Computed values

* Nb4W3Mo in Pm: PET-MAD-S 1.6 (machine-learned potential) ΔEf -0.04 eV per atom